{"compound": "Zn5SeTe4", "space_group": "R3m", "method": "PET-MAD-S 1.6 (machine-learned potential)", "remark": "without LO-TO splitting", "top zone-centre optical mode [cm-1]": 220}
{"compound": "NiAuCu2In2", "space_group": "P3m1", "method": "MACE-MPA-0 (machine-learned potential)", "remark": "without LO-TO splitting", "top zone-centre optical mode [cm-1]": 173}
{"compound": "PtNiGeSi", "space_group": "Pmn2_1", "method": "GGA-PBEsol", "remark": "without LO-TO splitting", "top zone-centre optical mode [cm-1]": 446}
{"compound": "CsKSnCl6", "space_group": "F-43m", "method": "MACE-MPA-0 (machine-learned potential)", "remark": "without LO-TO splitting", "top zone-centre optical mode [cm-1]": 289}
{"compound": "ordered InTe0.5Se0.5", "space_group": "R3m", "method": "r2SCAN+D4", "remark": "without LO-TO splitting", "top zone-centre optical mode [cm-1]": 213}
{"compound": "Au2CuSn3", "space_group": "R-3c", "method": "GGA-PBEsol", "remark": "without LO-TO splitting", "top zone-centre optical mode [cm-1]": 207}
{"compound": "CdHg2STe2", "space_group": "P3m1", "method": "GGA-PBE", "remark": "without LO-TO splitting", "top zone-centre optical mode [cm-1]": 224}
{"compound": "MnVP2", "space_group": "Pmn2_1", "method": "MACE-MPA-0 (machine-learned potential)", "remark": "without LO-TO splitting", "top zone-centre optical mode [cm-1]": 304}
{"compound": "BiSb3Se2Te4", "space_group": "Cm", "method": "MACE-MPA-0 (machine-learned potential)", "remark": "without LO-TO splitting", "top zone-centre optical mode [cm-1]": 177}
{"compound": "Cd2PI", "space_group": "P3m1", "method": "PET-OMAD-S+D3(BJ) (machine-learned potential)", "remark": "without LO-TO splitting", "top zone-centre optical mode [cm-1]": 321}
{"compound": "ordered Hf0.5Zr0.5N", "space_group": "P4/mmm", "method": "GGA-PBE", "remark": "without LO-TO splitting", "top zone-centre optical mode [cm-1]": 502}
{"compound": "CeFeCoP2", "space_group": "I-4m2", "method": "PET-OMat-S (machine-learned potential)", "remark": "without LO-TO splitting", "top zone-centre optical mode [cm-1]": 388}